1. SrZn2AsN [Cmcm]: DFT (r2SCAN) electric field gradient V_zz at Sr 11.4 ×10²¹ V/m², asymmetry parameter η of the Sr EFG tensor 0.45, abs(C_Q) for Sr 84.3 MHz, highest NQR transition frequency for Sr 13.8 MHz, electric field gradient V_zz at Zn -8.05 ×10²¹ V/m², asymmetry parameter η of the Zn EFG tensor 0.02
2. LaScPd2Ge2 [P-3m1]: DFT (r2SCAN) compression modulus 108 GPa
3. C12H22N4 [P-1]: r2SCAN+rVV10 E_hull 122 meV atom⁻¹, atomization energy per atom 4.41 eV atom⁻¹, density 1.29 g/cm³
4. La3FeBi [R3m]: r2SCAN+rVV10 5d orbital population per La atom (occupied states) 2.3, occupied La 5d band centre relative to E_F -2.20 eV, 4f orbital population per La atom (occupied states) 0.2, occupied La 4f band centre relative to E_F -1.62 eV, 3d orbital population per Fe atom (occupied states) 7.0, occupied Fe 3d band centre relative to E_F -2.07 eV
5. Ca2IrIn8 [P4/mmm]: DFT (r2SCAN) mean Bader basin volume V_Bader of Ca 14.3 Å³, mean Bader basin volume V_Bader of Ir 25.3 Å³, mean Bader basin volume V_Bader of In 26.5 Å³
6. Ba2EuI6 [P-62m]: r2SCAN+rVV10 electron effective mass m* 0.50 m0
7. maximum microcline (KAlSi3O8): DFT (r2SCAN) atomic volume 14.0 Å3/atom
8. Ca4BiAsO [I4mm]: DFT (r2SCAN) shear modulus G 37.4 GPa, Young modulus 90.2 GPa, negative ratio of transverse to axial strain 0.21, density 4.39 g/cm³, bulk modulus B 50.8 GPa, Ranganathan–Ostoja-Starzewski anisotropy index 0.09
9. Ce(BH4)3 [Fm-3c]: DFT (r2SCAN) mean Bader basin volume V_Bader of Ce 18.7 Å³, mean Bader basin volume V_Bader of B 3.6 Å³, mean Bader basin volume V_Bader of H 10.1 Å³
10. Na2SrHgBr6 [R3]: r2SCAN+rVV10 electron effective mass m* 0.76 m0
11. MgFeCrO4 [Imma]: r2SCAN+U energy separation between the spin-up and spin-down valence band maxima 0.54 eV, spin splitting between the conduction band edges 1.93 eV
12. Er7Au2Te2 [C2/m]: DFT (r2SCAN) (remark: 4f moments left out) slope of ln(magnetic moment) vs. ln(volume) -0.34, bulk modulus B 66.4 GPa
13. Ta2Fe [I4/mmm]: DFT (r2SCAN) density of states at the Fermi level 0.39 per eV per atom
14. Sc11Pd4Al9 [Cmmm]: DFT (r2SCAN) real permittivity ε′ at 633 nm -0.53, ε″(633 nm) 24
15. GeSi2S6 [C2/c]: DFT (r2SCAN) r2SCAN gap without SOC 2.06 eV
16. Cu4AlS4 [I-42m]: DFT (r2SCAN) absorptive part of the interband relative permittivity at 3 eV 2.7, absorptive part of the interband relative permittivity at 5 eV 9.4